Calculated properties

[revPBE] ZnCdAl4O8 (F-43m, No. 216): calculated maximum gap around the Fermi energy = 3.337 eV, calculated E_LUMO − E_HOMO = 3.337 eV
[hybrid DFT (HSE06)] In4Ga2P3As3 (P1, No. 1): calculated maximum gap around the Fermi energy = 0.579 eV, calculated E_LUMO − E_HOMO = 0.579 eV
[DFT-PBEsol] Al6Sb5As (Pm, No. 6): calculated maximum gap around the Fermi energy = 0.667 eV, calculated E_LUMO − E_HOMO = 0.667 eV
[DFT-PBE] W2SSe3 (P3m1, No. 156), neutral S vacancy (V_S), 24-atom supercell: calculated maximum gap around the Fermi energy = 0.442 eV, calculated E_LUMO − E_HOMO = 0.442 eV
[DFT-PBE] In2GaAlN4 (I-4, No. 82): calculated maximum gap around the Fermi energy = 0.852 eV, calculated E_LUMO − E_HOMO = 0.852 eV
[r2SCAN+rVV10] Sc3AlN4 (R-3m, No. 166), neutral Al vacancy (V_Al), 32-atom supercell (remark: doubtful: the moment doesn't fit the electron count, so bands are partly filled on this k-mesh): calculated maximum gap around the Fermi energy = 0.701 eV, calculated E_LUMO − E_HOMO = 0.000 eV
[HSE06@PBE] Al4P3As (I-42m, No. 121), neutral P antisite on the As site (P_As), -0.5% biaxial strain in the (001) plane, 40-atom supercell: calculated maximum gap around the Fermi energy = 2.165 eV, calculated E_LUMO − E_HOMO = 2.165 eV
[DFT-PBEsol] ScSbSeTe2, 2D sheet: calculated maximum gap around the Fermi energy = 0.783 eV, calculated E_LUMO − E_HOMO = 0.783 eV
[mBJ] Ge7Si (C2/m, No. 12), Sb atom occupying a Ge lattice site (Sb_Ge) (site 3 of 5), x_Sb = 3.57%: calculated maximum gap around the Fermi energy = 0.797 eV, calculated E_LUMO − E_HOMO = 0.000 eV
[PW91] SnC7 (P-43m): calculated maximum gap around the Fermi energy = 1.521 eV, calculated E_LUMO − E_HOMO = 1.521 eV
[DFT-PBE] cubic boron arsenide (F-43m, No. 216), Sb atom occupying an As lattice site (Sb_As), substitution level 1/16: calculated maximum gap around the Fermi energy = 1.169 eV, calculated E_LUMO − E_HOMO = 1.169 eV; vs lab value: undoped BAs (cubic, F-43m): band gap 1.81 eV
[DFT-PBEsol] Cd3ZnSe4 (P-43m, No. 215): calculated maximum gap around the Fermi energy = 0.616 eV, calculated E_LUMO − E_HOMO = 0.616 eV
[hybrid DFT (HSE06)] Mg2Sn3O8 (P6_3mc, No. 186), Li atom occupying a Mg lattice site (Li_Mg) (6-fold site), substitution level 1/4: calculated maximum gap around the Fermi energy = 3.355 eV, calculated E_LUMO − E_HOMO = 0.000 eV, total magnetization of the cell = 1 μB, largest atomic spin magnetic moment = 0.114 μB
[hybrid DFT (HSE06)] GeSi2 (Cm, No. 8), neutral Si vacancy (V_Si) (site 3 of 8), 36-atom supercell (remark: doubtful: the step to a band edge, which was taken from another method's bands, may not hold here): calculated maximum gap around the Fermi energy = 0.225 eV, calculated E_LUMO − E_HOMO = 0.000 eV
[hybrid DFT (HSE06)] MoW2S6, 2D sheet: calculated maximum gap around the Fermi energy = 2.225 eV, calculated E_LUMO − E_HOMO = 2.225 eV
[MS2] TaNbO5 (Pmc21), neutral Ta-on-Nb antisite, 28-atom cell: calculated maximum gap around the Fermi energy = 3.000 eV, calculated E_LUMO − E_HOMO = 3.000 eV